1. KVO2(SO4)·H2O [P21/c]: hybrid DFT (HSE06) volume per atom 12.1 Å3/atom
2. La3ZnO (110) surface [Imma]: r2SCAN+rVV10 surface energy 1.10 J/m^2
3. Ca2NiAlO5 [Ima2]: DFT (r2SCAN) volume per atom 11.5 Å3/atom
4. Zr6BN4 [C2/m]: DFT (r2SCAN) crystallographic density Dx 6.76 g/cc, atomisation energy per atom 7.02 eV per atom, D(EF) 0.263 per eV per atom
5. cubic perovskite SrFeO3 (210) surface: DFT (r2SCAN) surface energy 1.22 J/m^2
6. Pd5B2 [C2/c]: DFT (r2SCAN) unscreened plasma frequency ωp from the r²SCAN functional 4.26 eV, r2SCAN resistivity of a square wire of width 8 nm at 300 K 33.8 uOhm cm, phonon-limited resistivity at 77 K from the Ziman formula (r2SCAN) 3.07 uOhm cm, Drude relaxation time at 300 K (r2SCAN) 14.0 fs, phonon-limited temperature coefficient of resistivity α (300 K) 0.378 % per K, resistivity ratio of the least conductive to the most conductive direction at the r2SCAN level 1.32
7. Na3Sn4S8 [C2/m]: r2SCAN+rVV10 G 27 GPa, Young's modulus E 68 GPa
8. SnSe2 (110) surface [I-42d]: r2SCAN+rVV10 (remark: may be polar) surface energy 0.49 J/m^2
9. GeC2O6 [Pa-3], temperature: 300, mass of: Ge, mass: 47.9: Boltzmann equation in PET-MAD, on a structure that the potential relaxed and DFT didn't, with Ge's mass set to 47.9 off-diagonal share of the phonon thermal conductivity at 300 K (BTE, machine-learned force field, mass of one atomic species changed) 11.00 %, Γ_4ph/Γ_total of heat-carrying modes (300 K, MLIP-based BTE, modified mass for one element) 12.0 %, mean free path above which phonons carry half of the heat at 300 K (Boltzmann transport equation, machine-learned potential, altered mass for one element) 17.5 nm, a-axis lattice thermal conductivity at 300 K (BTE, machine-learned potential, atomic mass of one element modified) 5.12 W m-1 K-1, lattice thermal conductivity along the b axis at 300 K from the Boltzmann transport equation using a machine-learning potential with the atomic mass of one element changed 5.12 W m-1 K-1, c-axis κL at 300 K (MLIP, phonon BTE, one element's mass modified) 5.12 W m-1 K-1
10. ZnBe2Te3 [Cc]: HSEsol εs 8.7
11. AgVOF4 [P21/c]: hybrid DFT (HSE06) calculated VBM–CBM gap 3.32 eV
12. YSF [P63/mmc]: the Bethe-Salpeter equation for an X-ray absorption spectrum (on r2SCAN's bands) (remark: at one of F's 2 sites) σ_abs at the first F K-edge XAS peak (BSE) 0.78 Mb
13. Cu2In2SiS6 [Cc]: perturbation theory (r2SCAN) ε∞ (AMSET input) 7.3
14. MgTi2O4 [P41]: r2SCAN+U total magnetic moment per atom 0.00 μ_B/atom
15. Ba2YAs3 (131) surface [C2/m]: DFT (r2SCAN) surface energy 0.02 J/m^2
16. CaLaMgTaO6 (11-3) surface [Pc]: DFT (r2SCAN) surface energy 1.41 J/m^2
17. MnNi6Ge (101) surface [P4/mmm]: DFT (r2SCAN) workfunction 4.39 eV
18. Gd2Cu2Sn [P4/mbm]: DFT (r2SCAN) volume per atom 21.5 Å3/atom
19. Ba4Zr3O10 [I4/mmm]: r2SCAN+rVV10 crystallographic density Dx 6.16 g/cc, energy relative to competing phases 0 meV/atom, atomisation energy per atom 6.83 eV per atom
20. Cu2ScSe3 [C2/m], (40-1) surface: DFT (r2SCAN) surface energy 0.34 J/m^2
21. Ba2Pd(AsO4)2 [C2/m]: DFT (r2SCAN) volume per atom 17.6 Å3/atom
22. Mg2Mo3O8 [P63mc]: r2SCANh total magnetic moment per atom 0.00 μ_B/atom
23. K3BAs2 [C2/c]: DFT (r2SCAN) G 8 GPa, Young's modulus E 21 GPa
24. GeSe2 (100) surface [I-42d]: DFT (r2SCAN) surface energy 0.44 J/m^2